Calculated properties

Calculations on NbMo2ReS8 (space group P-6m2) (biaxial ε∥ = +1.6%, (0001) plane) with PBE+D3(BJ) yield a strain normal to the (0001) plane of -0.402 %.
Calculations on GeSi<sub>2</sub>O<sub>6</sub> (space group C2) ([010]–[100] shear strain: +4.5%) with PBE+D3(BJ) yield an energy relative to the unstrained cell of 2.297 meV/atom and a shear stress of 1.239 GPa.
In the lab, K3Sb (P63/mmc) shows a band gap of 1.1 eV (α). With HSE06 hybrid DFT, we obtain for K<sub>3</sub>Sb (potassium antimonide) (space group P6<sub>3</sub>/mmc) a calculated smallest direct gap of 0.995 eV.
Calculations on a two-dimensional (2D) nanosheet of WS<sub>2</sub> (tungsten disulfide) (strained +1% along both in-plane axes) with HSE06 hybrid DFT yield an ionization potential of 6.1 eV.